Calculated properties

silicon (Si), Pd<sub>Si</sub> center, charge -1, spin 1/2, about C1 symmetry, nucleus: Si with 3 Si at 2.34 to 2.38 Å and 1 Pd at 2.36 Å, 2.36 Å from the atom with the most spin by HSE06 hybrid DFT (remark: not the lowest state that a search found; the ground state is unsure; rough, as it's sensitive to the k-mesh; the isotropic part lacks core polarization) -> ²⁹Si HFC A<sub>xx</sub> (principal value of smallest magnitude) -112 MHz, ²⁹Si hyperfine parameter A<sub>2</sub> (principal values ordered by magnitude) -114 MHz, ²⁹Si principal hyperfine coupling constant of largest magnitude -164 MHz